Within the learned potential PET-OMATPES, at its own relaxed structure and not DFT's, copper(II) metavanadate (P4/mmm, #123) is found to have a volume, as a learned potential alone relaxes it of 27.02 Å³ per atom, a formation energy, as a learned potential alone relaxes it of -2.005 eV per atom and an energy above rivals, as a learned potential alone relaxes it of 58 meV per atom.

Within the learned potential PET-MAD, at its own relaxed structure and not DFT's, CaAuSb (calcium gold antimonide) (F-43m, #216) is found to have a volume, as a learned potential alone relaxes it of 25.77 Å³ per atom, a formation energy, as a learned potential alone relaxes it of -0.906 eV per atom and an energy above rivals, as a learned potential alone relaxes it of -141 meV per atom.